r2SCAN gives Tl3K2CsF6 (C2/m) a mean electron mass of 0.84 m_e.
r2SCAN+rVV10 predicts that C2H6ONCl (P21/m) has a mean electron mass of 3.10 m_e.
r2SCAN+rVV10 predicts that Cs3Ca2NpSe6 (C2/m) has a mean electron mass of 3.90 m_e.
r2SCAN predicts that calcium hafnate (Imma) has a mean electron mass of 0.68 m_e.
r2SCAN+rVV10 gives InSe3 (P1) a mean electron mass of 0.42 m_e.
r2SCAN+rVV10 predicts that ordered W0.25Mo0.75Te0.5Se1.5 (P-6m2) has a mean electron mass of 0.78 m_e.
r2SCAN gives TaTi2La2RbO10 (P4mm) a mean electron mass of 0.71 m_e.
r2SCAN gives Ce2OS2 (Pnma) a mean electron mass of 1.30 m_e.
r2SCAN predicts that ordered K0.75Li0.25Si (Pnma) has a mean electron mass of 0.86 m_e.
r2SCAN gives K2O2Cl (I4/mmm) a mean electron mass of 8.70 m_e.
r2SCAN+rVV10 gives C5H5F3N2O3 (P21/c) a mean electron mass of 4.90 m_e.
r2SCAN+rVV10 gives C11H13N5O4S (P-1) a mean electron mass of 13.00 m_e.